DFT results

Al6CON4 [P21] by r2SCAN meta-GGA => volume per atom 11 Å³ per atom
Be2CdMgTe4 [I-42m] by r2SCAN meta-GGA => volume per atom 28 Å³ per atom
ReWLi2N4 [Pmma] by r2SCAN meta-GGA => volume per atom 9 Å³ per atom
Li18CaMg2Hf6Zr6N24 [P-3m1] by r2SCAN meta-GGA => volume per atom 10 Å³ per atom